Task: estimate the r²SCAN result for isokite (CaMgPO4F).
Answer: highest principal lattice thermal conductivity (LTC) at 300 K from an r2SCAN phonon BTE calculation 2.13 W/(m K)

Q: What does r²SCAN give for Sr3(BO3)2 (R-3c)?
A: The highest principal lattice thermal conductivity (LTC) at 300 K from an r2SCAN phonon BTE calculation is 1.32 W/(m K).

Task: estimate the r²SCAN result for Cu2SiSe2S (Cmc2_1, No. 36).
Answer: highest principal lattice thermal conductivity (LTC) at 300 K from an r2SCAN phonon BTE calculation 4.71 W/(m K)

Task: estimate the r²SCAN result for Zn2SiS4 (I-42m, No. 121).
Answer: highest principal lattice thermal conductivity (LTC) at 300 K from an r2SCAN phonon BTE calculation 16.41 W/(m K)

Q: What does r²SCAN give for niobium dioxyfluoride (Cc, No. 9)?
A: The highest principal lattice thermal conductivity (LTC) at 300 K from an r2SCAN phonon BTE calculation is 3.90 W/(m K).

Task: estimate the r²SCAN result for tetragonal magnesium cobalt hydride.
Answer: highest principal lattice thermal conductivity (LTC) at 300 K from an r2SCAN phonon BTE calculation 9.40 W/(m K)

Task: estimate the r²SCAN result for Cu2Ga2TeSe3 (C2).
Answer: highest principal lattice thermal conductivity (LTC) at 300 K from an r2SCAN phonon BTE calculation 7.61 W/(m K)

Task: estimate the r2SCAN+rVV10 result for Al2SiTe (Pna2_1, No. 33) (temperature: 300).
Answer: highest principal lattice thermal conductivity (LTC) at 300 K from an r2SCAN phonon BTE calculation 12.80 W/(m K), average lattice thermal conductivity κL at 300 K without isotope scattering (Boltzmann transport equation, r2SCAN) 12.59 W/(m K), four-phonon contribution to the total scattering rate of heat-carrying phonons at 300 K (BTE, r2SCAN) 7.0 %, mean free path above which phonons carry half of the heat at 300 K (Boltzmann transport, r²SCAN) 186.6 nm, lattice thermal conductivity κa at 300 K from r2SCAN BTE calculations 12.20 W/(m K) and lattice thermal conductivity along the b axis at 300 K (BTE, r2SCAN) 12.80 W/(m K)

Q: What does r²SCAN give for kyanite (Al2SiO5) (P-1)?
A: The highest principal lattice thermal conductivity (LTC) at 300 K from an r2SCAN phonon BTE calculation is 26.70 W/(m K) and the r2SCAN isotope effect P = (κ_pure − κ_nat)/κ_nat on the lattice thermal conductivity at 300 K is 0.16 %.

Task: estimate the r²SCAN result for Na2GeTeO6 (P-31c, No. 163).
Answer: highest principal lattice thermal conductivity (LTC) at 300 K from an r2SCAN phonon BTE calculation 10.62 W/(m K)

Task: estimate the r2SCAN+rVV10 result for magnesium metagermanate ilmenite.
Answer: highest principal lattice thermal conductivity (LTC) at 300 K from an r2SCAN phonon BTE calculation 19.36 W/(m K)

Task: estimate the r2SCAN+rVV10 result for Bi2Te2S (R-3m, No. 166).
Answer: highest principal lattice thermal conductivity (LTC) at 300 K from an r2SCAN phonon BTE calculation 2.72 W/(m K)

Q: What does r²SCAN give for half-Heusler FeTaSb (F-43m, No. 216)?
A: The highest principal lattice thermal conductivity (LTC) at 300 K from an r2SCAN phonon BTE calculation is 31.01 W/(m K).

Q: What does r²SCAN give for Ga2SiSe (I-42d, No. 122)?
A: The highest principal lattice thermal conductivity (LTC) at 300 K from an r2SCAN phonon BTE calculation is 11.76 W/(m K).

Q: What does r2SCAN+rVV10 give for Ba3BO3P (P6_3/mmc, No. 194)?
A: The highest principal lattice thermal conductivity (LTC) at 300 K from an r2SCAN phonon BTE calculation is 2.15 W/(m K).

Task: estimate the r2SCAN+rVV10 result for Y2Te2Se (P-3m1, No. 164).
Answer: highest principal lattice thermal conductivity (LTC) at 300 K from an r2SCAN phonon BTE calculation 3.66 W/(m K)

Q: What does r²SCAN give for Al2Si2O7 (C2/c)?
A: The highest principal lattice thermal conductivity (LTC) at 300 K from an r2SCAN phonon BTE calculation is 24.08 W/(m K) and the r2SCAN isotope effect P = (κ_pure − κ_nat)/κ_nat on the lattice thermal conductivity at 300 K is 0.27 %.

Task: estimate the r2SCAN+rVV10 result for SnGa2Te (I-42d, No. 122).
Answer: highest principal lattice thermal conductivity (LTC) at 300 K from an r2SCAN phonon BTE calculation 9.76 W/(m K)

Task: estimate the r²SCAN result for BeZn2MgO4 (I-42m, No. 121).
Answer: highest principal lattice thermal conductivity (LTC) at 300 K from an r2SCAN phonon BTE calculation 30.17 W/(m K)

Task: estimate the r²SCAN result for ordered AlAs0.5P0.5 (P-4m2, No. 115).
Answer: highest principal lattice thermal conductivity (LTC) at 300 K from an r2SCAN phonon BTE calculation 69.32 W/(m K)

Task: estimate the r2SCAN+rVV10 result for Cd4TeSe3 (P-43m).
Answer: highest principal lattice thermal conductivity (LTC) at 300 K from an r2SCAN phonon BTE calculation 3.86 W/(m K)

Q: What does r²SCAN give for Ba2ZnSi2O7 (C2/c)?
A: The highest principal lattice thermal conductivity (LTC) at 300 K from an r2SCAN phonon BTE calculation is 3.80 W/(m K).

Task: estimate the r²SCAN result for Zr2HfN4 (Pnma, No. 62) (temperature: 300).
Answer: highest principal lattice thermal conductivity (LTC) at 300 K from an r2SCAN phonon BTE calculation 12.62 W/(m K), average lattice thermal conductivity κL at 300 K without isotope scattering (Boltzmann transport equation, r2SCAN) 7.27 W/(m K), four-phonon contribution to the total scattering rate of heat-carrying phonons at 300 K (BTE, r2SCAN) 4.1 %, mean free path above which phonons carry half of the heat at 300 K (Boltzmann transport, r²SCAN) 16.0 nm, lattice thermal conductivity κa at 300 K from r2SCAN BTE calculations 4.99 W/(m K) and lattice thermal conductivity along the b axis at 300 K (BTE, r2SCAN) 12.62 W/(m K)

Q: What does r²SCAN give for lithium aluminum telluride (I-42d, No. 122)?
A: The highest principal lattice thermal conductivity (LTC) at 300 K from an r2SCAN phonon BTE calculation is 8.56 W/(m K) and the r2SCAN isotope effect P = (κ_pure − κ_nat)/κ_nat on the lattice thermal conductivity at 300 K is 4.31 %.

Q: What does r²SCAN give for germanium ditelluride (I-42d, No. 122)?
A: The highest principal lattice thermal conductivity (LTC) at 300 K from an r2SCAN phonon BTE calculation is 1.90 W/(m K).

Q: What does r2SCAN+rVV10 give for lead tellurite (P4_1, No. 76)?
A: The highest principal lattice thermal conductivity (LTC) at 300 K from an r2SCAN phonon BTE calculation is 1.00 W/(m K).

Task: estimate the r²SCAN result for AlCdAgTe3 (I-42d, No. 122) (temperature: 300).
Answer: highest principal lattice thermal conductivity (LTC) at 300 K from an r2SCAN phonon BTE calculation 1.86 W/(m K), average lattice thermal conductivity κL at 300 K without isotope scattering (Boltzmann transport equation, r2SCAN) 1.79 W/(m K), four-phonon contribution to the total scattering rate of heat-carrying phonons at 300 K (BTE, r2SCAN) 21.9 %, mean free path above which phonons carry half of the heat at 300 K (Boltzmann transport, r²SCAN) 103.9 nm, lattice thermal conductivity κa at 300 K from r2SCAN BTE calculations 1.86 W/(m K) and lattice thermal conductivity along the b axis at 300 K (BTE, r2SCAN) 1.86 W/(m K)

Q: What does r²SCAN give for Gd2CaTe4 (C2/m, No. 12) (temperature: 300) (remark: without scattering by spins)?
A: The highest principal lattice thermal conductivity (LTC) at 300 K from an r2SCAN phonon BTE calculation is 3.59 W/(m K), the average lattice thermal conductivity κL at 300 K without isotope scattering (Boltzmann transport equation, r2SCAN) is 2.54 W/(m K), the lattice thermal conductivity κa at 300 K from r2SCAN BTE calculations is 2.23 W/(m K), the lattice thermal conductivity along the b axis at 300 K (BTE, r2SCAN) is 3.59 W/(m K) and the lattice thermal conductivity κL in the c direction at 300 K from the phonon BTE with the r2SCAN functional is 1.88 W/(m K).

Task: estimate the r²SCAN result for YScO4 (Cm, No. 8).
Answer: highest principal lattice thermal conductivity (LTC) at 300 K from an r2SCAN phonon BTE calculation 13.72 W/(m K)

Task: estimate the r²SCAN result for Sc2SeO6 (P212121).
Answer: highest principal lattice thermal conductivity (LTC) at 300 K from an r2SCAN phonon BTE calculation 5.44 W/(m K)

Q: What does r²SCAN give for Ca3SiN3 (R-3)?
A: The highest principal lattice thermal conductivity (LTC) at 300 K from an r2SCAN phonon BTE calculation is 8.11 W/(m K).

Q: What does r2SCAN+rVV10 give for GaPr3Te2 (C2/m, No. 12) (temperature: 300) (remark: without scattering by electrons; metallic, and in good metals electrons carry most of the heat; the lattice part leaves out scattering by electrons, so may be too high)?
A: The highest principal lattice thermal conductivity (LTC) at 300 K from an r2SCAN phonon BTE calculation is 13.28 W/(m K), the average lattice thermal conductivity κL at 300 K without isotope scattering (Boltzmann transport equation, r2SCAN) is 12.43 W/(m K), the lattice thermal conductivity κa at 300 K from r2SCAN BTE calculations is 13.16 W/(m K), the lattice thermal conductivity along the b axis at 300 K (BTE, r2SCAN) is 11.15 W/(m K) and the lattice thermal conductivity κL in the c direction at 300 K from the phonon BTE with the r2SCAN functional is 12.69 W/(m K).